DFT results

- CdHgZn2S4 (Ama2): Stillinger-Weber (force field) shear sound speed (polycrystalline) 2.392 km s⁻¹, Debye characteristic temperature from elastic data 283.6 K